{"formula": "TlCoTe2", "sg": "P-3m1", "xc": "r²SCAN+rVV10", "volume [Å³/atom]": 25}
{"formula": "Sc5ON4", "sg": "I4/m", "xc": "DFT-r2SCAN", "surface energy of the lowest termination of the easiest face [J/m²]": 1.37, "work function of the lowest termination of the easiest face [eV]": 2.02}